{"compound": "dissociation of H from adsorbed SiH₃OC(CH₃)(CHC(CH₃)(O)), leaving SiH₂OC(CH₃)(CHC(CH₃)(O))* with H* also adsorbed, at Rh(100)", "method": "optB88-vdW//rev-vdW-DF2", "remark": "the same calculation in rev-vdW-DF2 missed its lab check; it probably has a faster way to split; no saddle, as the path falls straight to the products; a reactant or product has no intact minimum; further bonds break past the saddle", "maximum energy along the proposed reaction path, relative to the gas-phase reactant [eV]": -1.17}